Simulation summary

When an O substitutional in diamond (C) (charge -2) is calculated with HSE06 (remark: from a small supercell, whose images affect the defect strongly), the on-site spring constant k_min of oxygen in the most compliant direction is 11.0 eV/Å², the O self-force constant in the principal direction of intermediate stiffness is 30.8 eV/Å² and the on-site force constant of O along the stiffest direction is 61.0 eV/Å².
We ran r2SCAN+rVV10 on the band of the O-H stretch of hydrogen-bonded OH bonded to Si (one mode per cell) at the reacting site after the step O-H* + O-SiMe2(NMe2)* → (O)2SiMe2* + HNMe2 (earlier: SiMe2(NMe2)2 binds at O-H and loses NMe2 as HNMe2) on amorphous SiO2 with 4.1 OH per nm² (1.5 nm² cell) (remark: such values missed their lab check in r2SCAN+rVV10; one small patch, and a learned potential made the glass; the product may have lower forms) and found that its wave number (harmonic) is 3561 1/cm and its harmonic vibrational frequency upon H-to-D isotopic substitution is 2595 1/cm.
When polar orthorhombic (Pca21) Hf0.5Zr0.5O2 with Sc on 12.5% of the cation sites and compensating vacancies on 3.12% of the O sites ((001) film at +2% biaxial strain, one quasi-random Hf14Zr14Sc4O62 cell, single domain, axis 1 the long one and 3 along the polarization as counted from fluorite) is calculated with r²SCAN (remark: not checked against measurements; the polar phase is strongly distorted), the C44 is 69 GPa, the C55 is 33 GPa and the C66 is 72 GPa.
We ran HSE06 on r2SCAN geometries on an O atom (bonded to 1 In, 1 Ga and 1 Zn; 2.86 Å from the defect) at interstitial H (charge -1; as H on metal; nearest metals Zn at 1.7 Å, Zn at 1.8 Å, In at 3.1 Å, In at 3.4 Å and Zn at 3.7 Å) in a-InGaZnO4 (low density, 5.24 g/cc) (remark: such values missed their lab check; a learned potential made the glass; the structure isn't a minimum in HSE06; usually not the lowest form at this charge; includes a lasting rearrangement of the glass) and found that its ¹⁷O C_Q is 4.77 MHz.